Q: What does DFT (r2SCAN) give for tin(IV) carbonate (P21/c)?
A: The calculated energy band gap is 4.63 eV.

Q: What does DFT (r2SCAN) give for BaIr2P4 (barium iridium phosphide) (I4/mmm)?
A: The calculated energy band gap is 0.00 eV.

Q: What does G0W0 with spin-orbit coupling give for BaVO3Br (Pnma)?
A: The calculated energy band gap is 4.85 eV.

Task: estimate the hybrid DFT (HSE06) result for Rb3Ba5TiNb3O17 (P1).
Answer: calculated energy band gap 5.37 eV

Q: What does hybrid DFT (HSE06) give for Ac2FrSbTe2 (P63/mmc)?
A: The calculated energy band gap is 1.27 eV.

Task: estimate the hybrid DFT (HSE06) result for CuYOS (P4/nmm).
Answer: calculated energy band gap 2.69 eV

Task: estimate the hybrid DFT (HSE06) result for Cd3ZnP8 (P21).
Answer: calculated energy band gap 2.04 eV

Task: estimate the DFT (r2SCAN) result for Si39C41 (P1).
Answer: calculated energy band gap 2.50 eV

Measurements on ZnTiO3 (R-3) find a band gap of 3.1 eV.
Q: What does PBE0 give for ilmenite-type zinc metatitanate?
A: The calculated energy band gap is 5.62 eV.

Task: estimate the r²SCAN+rVV10 result for Ba4Sr2C9 (C2/m).
Answer: calculated energy band gap 0.46 eV

Q: What does evGW0 give for ScAlSe3 (scandium aluminum selenide) (Pnma)?
A: The calculated energy band gap is 3.66 eV.

Q: What does G0W0 with spin-orbit coupling give for CaPbMg14Te16 (calcium lead magnesium telluride) (P-4m2)?
A: The calculated energy band gap is 2.33 eV.

Task: estimate the hybrid DFT (HSE06) result for CoSn3O7 (P-1).
Answer: calculated energy band gap 1.91 eV

Task: estimate the hybrid DFT (HSE06) result for Zn26SnTe27 (Cm).
Answer: calculated energy band gap 2.05 eV

Q: What does hybrid DFT (HSE06) give for Th3Ni3As4 (thorium nickel arsenide) (I-43d)?
A: The calculated energy band gap is 1.42 eV.

Q: What does hybrid DFT (HSE06) give for CsNd2CuSe4 (cesium neodymium copper selenide) (C2/m) (remark: 4f levels left out)?
A: The calculated energy band gap is 0.46 eV.